With PBEsol, we obtain for carbon substituting for nitrogen (next to 3 In and 3 Sc) in Sc3InN4 (scandium indium nitride) (R-3m) (1 out of 16) a substitution energy of 3.67 eV.